Calculated properties

compound & space group & system & functional & result & experiment \\
\hline
PbTiS$_{3}$ & Pm$\bar{3}$m & - & r2SCAN meta-GGA & density 5.410 g/cm³; mean distance to the nearest neighbour 2.577 Å; lattice constant a 4.759 Å; mean distance from Pb to its 12 nearest neighbours 3.365 Å & PbTiS3 (tetragonal): density = 5.74 g/cm³ (calculated from X-ray cell) \\
Mg5Cd5Y2 & Pmma & 2 + 2 superlattice & DFT (PBEsol) & energy of formation -0.16 eV per atom & - \\